DFT results

Task: estimate the PBEsol on HSE06 geometries result for Mn at an interstitial site in zinc blende SiGe (an ordered alloy, charge +1, spin 2, about C3v symmetry, nucleus: Ge with 4 Si at 2.40 to 2.46 Å and 1 Mn at 2.81 Å, 2.81 Å from the atom with the most spin, mean of 3 alike).
Answer: spin-up minus spin-down electron count in the atom's Voronoi cell 0.039 electrons

Q: What does RPBE//rev-vdW-DF2 give for adsorbed CHCHCHCHCCHCH on the Al/Cu-terminated (001) facet of the η2 phase of CuAl (lattice parameters a > c > b) (remark: the same calculation in rev-vdW-DF2 missed its lab check)?
A: The formation energy relative to CH₄(g) and H₂(g) is 10.21 eV.